Computed values

## orthorhombic Ir3Co [Cmmm], +1.5% (001) biaxial strain
DFT-PBEsol results
electronic density of states near the Fermi level (within about 0.4 eV): 1.225 states/eV per atom
maximum local spin moment: 1.433 Bohr magnetons
E_strained − E_unstrained: 12.72 meV atom⁻¹
⟨σ_∥⟩ (tension positive): 9.945 GPa

## monoclinic Ru4PdNi3Si4 [Pm], +1% uniaxial deformation along [010]
DFT (r2SCAN) results
electronic density of states near the Fermi level (within about 0.4 eV): 0.670 states/eV per atom
E_strained − E_unstrained: 0.916 meV atom⁻¹
uniaxial tensile stress (negative in compression): 2.481 GPa

## monoclinic TaNb2N3 [C2/m], under 7.5 GPa pressure
DFT-PBEsol results
electronic density of states near the Fermi level (within about 0.4 eV): 0.401 states/eV per atom

## monoclinic ordered TiGe0.5Si1.5 [P2/c], (001)-plane biaxial strain: +2%, cell clamped out of plane
DFT-PBEsol results
electronic density of states near the Fermi level (within about 0.4 eV): 0.361 states/eV per atom
E_strained − E_unstrained: 11.50 meV atom⁻¹
⟨σ_∥⟩ (tension positive): 6.195 GPa

## WHf3O8 [P2/m]
DFT (LDA) results
electronic density of states near the Fermi level (within about 0.4 eV): 0.401 states/eV per atom

## monoclinic ZrTi6N7 [C2/m], (001)-plane biaxial strain: +1.5%, cell clamped out of plane
DFT-PBEsol results
electronic density of states near the Fermi level (within about 0.4 eV): 0.422 states/eV per atom
E_strained − E_unstrained: 9.022 meV atom⁻¹
⟨σ_∥⟩ (tension positive): 9.857 GPa

## trigonal Nb2CN [P3m1]
DFT (r2SCAN) results
electronic density of states near the Fermi level (within about 0.4 eV): 0.378 states/eV per atom

## CrMo2N3 [P-3m1], on the lattice of WMo2N3
DFT-PBEsol results
remark: doubtful
electronic density of states near the Fermi level (within about 0.4 eV): 0.682 states/eV per atom

## tetragonal Mn2AuAl [P4/mmm], at the lattice parameters of Mn2AuZn
DFT-PBE results
electronic density of states near the Fermi level (within about 0.4 eV): 0.561 states/eV per atom
maximum local spin moment: 3.388 Bohr magnetons

## hexagonal HfCd2 [P6_3/mmc], +2% (0001) biaxial strain
LAK results
electronic density of states near the Fermi level (within about 0.4 eV): 0.869 states/eV per atom

## trigonal In3Al3N4P2 [P3m1], under 9 GPa pressure
vdW-DF-cx results
electronic density of states near the Fermi level (within about 0.4 eV): 0.092 states/eV per atom

## trigonal PdNi6Cu2Sn3 [P-3m1]
optB86b-vdW results
electronic density of states near the Fermi level (within about 0.4 eV): 0.553 states/eV per atom

## trigonal PbSi3C3Sn [P3m1], at the lattice parameters of GeSi3C3Sn
rev-vdW-DF2 results
electronic density of states near the Fermi level (within about 0.4 eV): 0.231 states/eV per atom

## monoclinic Nb2WHfO8 [C2/m]
DFT-PBEsol results
electronic density of states near the Fermi level (within about 0.4 eV): 0.524 states/eV per atom

## tetragonal CaMnSO2 [P4/mmm]
DFT-PBE results
electronic density of states near the Fermi level (within about 0.4 eV): 0.283 states/eV per atom
maximum local spin moment: 2.550 Bohr magnetons

## hexagonal NbSn3Se8 [P-6m2]
DFT (LDA) results
electronic density of states near the Fermi level (within about 0.4 eV): 0.513 states/eV per atom

## hexagonal Ni7Si4 [P-6m2]
DFT-PBEsol results
electronic density of states near the Fermi level (within about 0.4 eV): 0.478 states/eV per atom

## trigonal ordered Bi2Se0.5S0.5 [P-3m1]
DFT (LDA) results
electronic density of states near the Fermi level (within about 0.4 eV): 0.425 states/eV per atom

## trigonal WV3Se4Te4 [P3m1]
rVV10 results
electronic density of states near the Fermi level (within about 0.4 eV): 0.429 states/eV per atom
spin polarization P close to the Fermi level: -16.56 %
maximum local spin moment: 0.891 Bohr magnetons

## trigonal Ti4S4Se3Te [P3m1]
DFT (LDA) results
remark: doubtful
electronic density of states near the Fermi level (within about 0.4 eV): 0.555 states/eV per atom

## hexagonal RbAu4Tl6 [P-6m2]
vdW-DF results
remark: doubtful
electronic density of states near the Fermi level (within about 0.4 eV): 0.379 states/eV per atom

## NbMo3N4 [P63mc], at 5 GPa
DFT-PBEsol results
electronic density of states near the Fermi level (within about 0.4 eV): 0.440 states/eV per atom

## hexagonal SrHfZn6Ge3 [P-6], (0001)-plane biaxial strain: +1.6%, cell clamped out of plane
DFT-PBEsol results
electronic density of states near the Fermi level (within about 0.4 eV): 0.283 states/eV per atom
E_strained − E_unstrained: 5.260 meV atom⁻¹
⟨σ_∥⟩ (tension positive): 2.908 GPa

## LaRu4P12 [Im-3], -1% uniaxial strain along [001]
r2SCAN+D3(BJ)-ATM results
electronic density of states near the Fermi level (within about 0.4 eV): 0.194 states/eV per atom
E_strained − E_unstrained: 1.247 meV atom⁻¹
uniaxial tensile stress (negative in compression): -2.673 GPa

## Si2GeSb4 [P21/m]
PBE+D3 results
electronic density of states near the Fermi level (within about 0.4 eV): 0.340 states/eV per atom

## hexagonal ScNi6AsP3 [P-6m2], +1.2% uniaxial deformation along [0001]
rev-vdW-DF2 results
electronic density of states near the Fermi level (within about 0.4 eV): 0.548 states/eV per atom
E_strained − E_unstrained: 0.891 meV atom⁻¹
uniaxial tensile stress (negative in compression): 2.085 GPa

## orthorhombic TaW3S8 [Pmm2], under 2 GPa pressure
r2SCAN+D3(BJ) results
electronic density of states near the Fermi level (within about 0.4 eV): 0.199 states/eV per atom

## CoGa3 [P42/mnm], +2% uniaxial strain along [100]
PW91 results
electronic density of states near the Fermi level (within about 0.4 eV): 0.403 states/eV per atom

## monoclinic W3NbS4Te4 [Pm]
DFT-PBEsol results
electronic density of states near the Fermi level (within about 0.4 eV): 0.378 states/eV per atom

## Hf3NbS8 [Pm-3m], at 4.5 GPa
DFT (r2SCAN) results
remark: doubtful: the average over energy may be far from the value at the Fermi level itself, and can even change the other way
electronic density of states near the Fermi level (within about 0.4 eV): 0.432 states/eV per atom

## trigonal ZrW5N6 [P-31m], +1% strain along [1-100], no Poisson relaxation
DFT-PBE results
electronic density of states near the Fermi level (within about 0.4 eV): 0.438 states/eV per atom
E_strained − E_unstrained: 1.721 meV atom⁻¹
uniaxial tensile stress (negative in compression): 5.242 GPa

## orthorhombic HgS [Cmcm]
DFT (r2SCAN) results
electronic density of states near the Fermi level (within about 0.4 eV): 0.317 states/eV per atom